First-principles data

Compound & Case & Theory & Remark & Mean formation energy per adsorbate (8.8 per nm², against Cl2(g)) [eV] & Mean formation energy per adsorbate (11.7 per nm², against Cl2(g)) [eV] \\
\hline
Cl/IrAl(110) adlayer system with atomic Cl on the mixed Al/Ir termination & periodic surface cell of 1.02 square nanometres & optB88-vdW//rev-vdW-DF2 & not checked against measurements & -1.79 & -1.39 \\